We ran GFN1-xTB (tight binding) on a neutral silicon antisite on the niobium site in NbSi4C5 [R3m] (40-atom host supercell) and found that its mean density of states in a window of roughly ±0.4 eV centred on E_F is 0.262 states/eV per atom.

We ran PBEsol on ordered Hf0.5Zr0.5Si [Amm2] and found that its mean density of states in a window of roughly ±0.4 eV centred on E_F is 0.317 states/eV per atom.

When a neutral Se vacancy (site 1 of 9) in HfPt4Se9Te [P3m1] (45-atom cell) is calculated with rVV10, the mean density of states in a window of roughly ±0.4 eV centred on E_F is 0.291 states/eV per atom.

We ran OFR2 on a neutral selenium vacancy in Cu3PSe4 [P-43m] (32-atom host supercell) and found that its mean density of states in a window of roughly ±0.4 eV centred on E_F is 0.328 states/eV per atom.

We ran r2SCAN on SrAg6Zn6 intermetallic [C2/m] and found that its mean density of states in a window of roughly ±0.4 eV centred on E_F is 0.311 states/eV per atom.

We ran v2-sregTM on ruthenium at the aluminum position (site 1 of 3) in h-TiAl2 (dopant: Ru, 4.17%) and found that its mean density of states in a window of roughly ±0.4 eV centred on E_F is 0.545 states/eV per atom.

When strontium at the cerium position in Mg2CeSi2 (magnesium cerium silicide) [P4/mmm] (dopant: Sr, 25%) is calculated with r2SCAN, the mean density of states in a window of roughly ±0.4 eV centred on E_F is 0.616 states/eV per atom, the spin polarisation in the vicinity of the Fermi level is 47.12 %, the net magnetic moment of the simulation cell (spin only) is 2.925 μ_B and the maximum local spin moment is 0.878 μ_B.

We ran HSE06 on a neutral niobium vacancy (site 2 of 4) in Nb7Mo intermetallic [P4/mmm] (32-atom host supercell) and found that its mean density of states in a window of roughly ±0.4 eV centred on E_F is 1.026 states/eV per atom.

We ran LDA on arsenic at the phosphorus position in Ta4CoP (tantalum cobalt phosphide) [I422] (1 out of 4) and found that its mean density of states in a window of roughly ±0.4 eV centred on E_F is 0.708 states/eV per atom.

When selenium at the sulfur position (next to 2 Ta and 1 W) in Ta3WS6Te2 [P1] (1 out of 24) is calculated with r²SCAN+D3(BJ), the mean density of states in a window of roughly ±0.4 eV centred on E_F is 0.499 states/eV per atom.

When Sr2CaZn9 [C2/m] is calculated with PBEsol, the mean density of states in a window of roughly ±0.4 eV centred on E_F is 0.467 states/eV per atom.

We ran HSE06 on a neutral W-on-Ti antisite in Ti2WIn [P4/mmm] (32-atom cell) and found that its mean density of states in a window of roughly ±0.4 eV centred on E_F is 0.433 states/eV per atom.

When La3YBiSb3 (lanthanum yttrium bismuth antimonide) [Amm2] is calculated with HSE06, the mean density of states in a window of roughly ±0.4 eV centred on E_F is 0.093 states/eV per atom.

When neutral oxygen in an interstitial position in Sc6MnAs2 (scandium manganese arsenide) [P-62m] (27-atom host supercell) is calculated with PBEsol+U, the mean density of states in a window of roughly ±0.4 eV centred on E_F is 0.820 states/eV per atom.

We ran PBEsol on a neutral palladium vacancy in ZrIr2Pd intermetallic [P4/mmm] (32-atom host supercell) and found that its mean density of states in a window of roughly ±0.4 eV centred on E_F is 0.732 states/eV per atom.

We ran r2SCAN on GeSi8C3 [Pmm2] and found that its mean density of states in a window of roughly ±0.4 eV centred on E_F is 0.080 states/eV per atom.